{"formula": "As2Se6Te", "sg": "C2/m", "xc": "r²SCAN+rVV10", "As-4s N(EF) per eV per As atom": 0.23, "As-4p N(EF) per eV per As atom": 0.037, "Te-5s N(EF) per eV per Te atom": 0.12, "Te-5p N(EF) per eV per Te atom": 0.059, "Se-4p N(EF) per eV per Se atom": 0.51}
{"formula": "CoMgO12P4", "sg": "C2/c", "xc": "HSE06 hybrid DFT", "calculated direct gap Eg^dir [eV]": 4.97}
{"formula": "LiPaPt6", "sg": "P4/mmm", "xc": "r2SCAN meta-GGA", "absorption cross section per particle volume (C_abs/V) for a small sphere immersed in water, 400 to 700 nm [μm²/μm³]": 10, "absorption cross section per particle volume (C_abs/V) for a small sphere immersed in water, 700 to 1350 nm [μm²/μm³]": 4.3}
{"formula": "K4NiP2S8", "sg": "P-1", "xc": "r²SCAN+rVV10", "hole mass mh at 6° off the b-axis [m0]": 7.2, "mh* (6° from a*) [m0]": 12, "hole effective mass at 3° from the c axis [m0]": 22}